Simulation summary

PBEsol on HSE06 geometries gives a complex of a Zn-on-Al substitution and a Zn-on-Al substitution in AlN (charge 0, spin 1, about Cs symmetry, nucleus: Zn with 4 N at 1.97 to 2.20 Å, part of the defect, 2.2 Å from the atom with the most spin) (remark: not a gapped ground state in this method; sensitive to the k-mesh) a zinc-67 nuclear quadrupole coupling constant (NQCC) of 37.0 MHz and a ∫(ρ↑ − ρ↓) dV over the atom's Voronoi cell of 0.066 electrons. DD-PBE0 on HSE06 geometries gives a complex of a Li-on-Zn substitution and a Na-on-Zn substitution in ZnO (charge -1, spin 1/2, about C1 symmetry, nucleus: Zn with 4 O at 1.94 to 2.01 Å, 2.01 Å from the atom with the most spin) a zinc-67 nuclear quadrupole coupling constant (NQCC) of 15.0 MHz and a ∫(ρ↑ − ρ↓) dV over the atom's Voronoi cell of 0.008 electrons. r2SCAN on HSE06 geometries gives a complex of a Mg-on-Al substitution and a Zn-on-Al substitution in corundum (Al2O3) (charge -1, spin 1/2, about C1 symmetry, nucleus: Zn with 6 O at 1.92 to 2.13 Å, part of the defect, 2.08 Å from the atom with the most spin) (remark: HSE06, which gave the structure, may spread the hole too far) a zinc-67 nuclear quadrupole coupling constant (NQCC) of 28.6 MHz and a ∫(ρ↑ − ρ↓) dV over the atom's Voronoi cell of 0.123 electrons. HSE06 hybrid DFT gives Zn on In's site next to Zn on In's site in bixbyite In2O3 [Ia-3] (charge -1, spin 1/2, on the In site with 6 O at a mean 2.18 Å and the In site with 6 O at a mean 2.19 Å, about C1 symmetry, nucleus: Zn with 6 O at 2.07 to 2.25 Å, part of the defect, 2.07 Å from the atom with the most spin) (remark: this charge is never the stable one; the sign means little, as η is near 1) a zinc-67 nuclear quadrupole coupling constant (NQCC) of 10.4 MHz and an electric field gradient asymmetry parameter of 0.98. r2SCAN on HSE06 geometries gives a complex of a Zn-on-Sn substitution and a missing O atom in rutile SnO2 (charge +1, spin 1/2, about Cs symmetry, nucleus: Zn with 4 O at 1.93 to 2.07 Å, part of the defect, 2.3 Å from the atom with the most spin) a zinc-67 nuclear quadrupole coupling constant (NQCC) of 26.0 MHz and a ∫(ρ↑ − ρ↓) dV over the atom's Voronoi cell of -0.005 electrons. PBEsol on HSE06 geometries gives a Zn-on-Y substitution in cubic Y2O3 (charge 0, spin 1/2, on the Y site with 6 O at a mean 2.28 Å, about C1 symmetry, nucleus: Zn with 4 O at 2.00 to 2.21 Å, part of the defect, 2.86 Å from the atom with the most spin) (remark: a lower, rearranged state exists; the sign means little, as η is near 1) a zinc-67 nuclear quadrupole coupling constant (NQCC) of 6.68 MHz. r2SCAN on HSE06 geometries gives a complex of a substitutional Zn atom and Cr at an interstitial site in Si (charge 0, spin 2, about Cs symmetry, nucleus: Zn with 4 Si at 2.28 to 2.53 Å and 1 Cr at 2.45 Å, part of the defect, 2.45 Å from the atom with the most spin) a zinc-67 nuclear quadrupole coupling constant (NQCC) of -38.4 MHz and a ∫(ρ↑ − ρ↓) dV over the atom's Voronoi cell of -0.025 electrons. HSE06 hybrid DFT predicts that a complex of a W-on-In substitution and a Zn-on-Ga antisite defect in InGaZnO4 [P2/m] (Ga and Zn ordered in rows, charge 0, spin 1, on the In site with 6 O at a mean 2.19 Å, about Cs symmetry, nucleus: Zn with 4 O at 1.93 to 2.05 Å, 3.56 Å from the atom with the most spin, mean of 2 alike) (remark: sensitive to the k-mesh) has a zinc-67 nuclear quadrupole coupling constant (NQCC) of 11.6 MHz, an electric field gradient asymmetry parameter of 0.70, a ∫(ρ↑ − ρ↓) dV over the atom's Voronoi cell of 0.002 electrons, a net s-electron spin within the atom's projector augmented-wave sphere of 0.001 electrons and a N_p↑ − N_p↓ in the atom's PAW sphere of 0.001 electrons. PBEsol on HSE06 geometries gives a complex of a Zn-on-Ga substitution and a Zn-on-Ga substitution in β-Ga2O3 (charge -1, spin 1/2, on the Ga site with 4 O at a mean 1.84 Å and the Ga site with 4 O at a mean 1.84 Å, about Cs symmetry, nucleus: Zn with 4 O at 1.89 to 1.99 Å, part of the defect, 1.99 Å from the atom with the most spin, mean of 2 alike) a zinc-67 nuclear quadrupole coupling constant (NQCC) of 17.7 MHz and a ∫(ρ↑ − ρ↓) dV over the atom's Voronoi cell of 0.020 electrons. r2SCAN on HSE06 geometries gives a complex of a F-on-N substitution and a Zn-on-Ga substitution in GaN (charge 0, spin 1/2, about C1 symmetry, nucleus: Zn with 3 N at 1.96 to 1.98 Å and 1 F at 2.20 Å, part of the defect, 3.43 Å from the atom with the most spin) (remark: this charge is never the stable one) a zinc-67 nuclear quadrupole coupling constant (NQCC) of 53.6 MHz and a ∫(ρ↑ − ρ↓) dV over the atom's Voronoi cell of 0.022 electrons.